compound, space group, case, functional, remark, result, measured
NaBiO3 (sodium bismuthate), R3c, -, r2SCAN meta-GGA, -, B0 108 GPa, -
Ni2AlAs, Pmn21, +1.6% biaxial strain in the (001) plane, DFT (PBE), -, computed band gap 0.0 eV, -
ordered Co2Si0.25Ge0.75, P-6m2, -, r2SCAN meta-GGA, -, lattice parameter along the a axis 3.929 angstrom; c 9.848 angstrom; mass per unit volume 9.047 g/cc; avg. NN distance rNN 2.322 angstrom; shortest center-to-vertex distance in the Ge coordination polyhedron 2.269 angstrom; distance from germanium to the furthest atom in its first coordination sphere 2.613 angstrom, -
intermetallic CoNi4Cu5, P-6m2, -, rev-vdW-DF2, doubtful, density of states within about 0.2 eV of the Fermi energy 1.163 states/eV per atom, -
intermetallic NiZn4, I4/mmm, -, DFT (PBEsol), without LO-TO splitting, ω_max(Γ) 249 1/cm, -
LaSbN2I2, Pmm2, -, PBE+D3(BJ), "doubtful: the average over energy may be far from the value at the Fermi level itself, and can even change the other way", density of states within about 0.2 eV of the Fermi energy 0.289 states/eV per atom, -
strontium hafnium titanium oxide (Sr2HfTiO6), I4/m, -, DFT (PBE), doubtful, hole conductivity effective mass (directional harmonic mean) 2.129 m0, -
ordered Ge0.2Si0.8, C2/m, uniaxial strain ε = +3% along [010], HSE06@PBE, -, computed band gap 0.8 eV, "Ge0.2Si0.8 (alloy, amorphous): optical gap 1.62 eV (film, hydrogenated (a-Si1-xGex:H), glow discharge)"
GeSi2C2Sn, Cm, +1.5% uniaxial strain along [010], optB88-vdW, -, density of states within about 0.2 eV of the Fermi energy 0.040 states/eV per atom, -
chromium manganese selenide (CrMnSe2), P-3m1, under an applied pressure of 2.5 GPa, r2SCAN meta-GGA, not the ground state, net spin moment 2.0 μB per atom, -
GeSnSeTe, P-6m2, -, rev-vdW-DF2, -, E_f -0.1 eV atom⁻¹, -
lithium zinc oxide (Li2ZnO4), I4_1/amd, -, DFT (PBEsol), -, lowest zone-center optical phonon frequency (negative if imaginary) -87.28 1/cm, -